{"formula": "monoclinic Ga₂Al₃Sb₅", "sg": "Cm", "xc": "PBEsol", "lowest Γ-point phonon frequency excluding acoustic modes (imaginary reported as negative) [cm⁻¹]": 50.33}
{"formula": "rhombohedral In₄Se₃S", "sg": "R3m", "case": "-1% biaxial strain in the (0001) plane", "xc": "r2SCAN+D3(BJ)", "lowest Γ-point phonon frequency excluding acoustic modes (imaginary reported as negative) [cm⁻¹]": 17.97}
{"formula": "TbRu2B2", "sg": "I4/mmm", "xc": "PET-OMat-S (machine-learned potential)", "lowest Γ-point phonon frequency excluding acoustic modes (imaginary reported as negative) [cm⁻¹]": 94.13}
{"formula": "trigonal YGaSe₃", "sg": "P3m1", "xc": "rev-vdW-DF2", "lowest Γ-point phonon frequency excluding acoustic modes (imaginary reported as negative) [cm⁻¹]": 38.42}